Crystal	Space group	Case	Functional	Remark	Result
Al3CuCo2	P4/mmm	(1 0 1) surface plane, 8.1 Å thin film	r2SCAN meta-GGA	-	degree of spin polarisation around EF 13.71 %; maximum local spin moment 1.575 μB
Ni3In	P63/mmc	Nb substituting for In, 1 in 6	HSE03	doubtful	cell spin magnetic moment 8.02 μB